Simulation summary

formula & symmetry & theory & result \\
\hline
CsLiS & P-6m2, hexagonal & DFT-PBEsol & bulk modulus B 26 GPa \\
AuNiP & P4/nmm & DFT-HSE06 & density of electronic states g(E) within roughly 0.2 eV on either side of the Fermi level 0.577 states/eV per atom \\
SrCaNI & P-3m1, trigonal & DFT-PBEsol & cell volume per atom 24 A^3/atom \\
GaB3Sb2As2 & Cm, monoclinic & DFT-r2SCAN & a 12.22 Å; b-axis length 3.681 Å; lattice parameter c 6.511 Å; density ρ 5.701 g/cm³; mean distance to the closest neighbouring atom 2.193 Å; β (conventional cell) 99.81 ° \\